1. Na3Ta2SbO9 (space group P-3m1): LDA (remark: doubtful: the cell and its end members may not have kept one structure) energy of mixing from NaTaO3 and NaSbO3 in the Pm-3m structure -30.29 meV/atom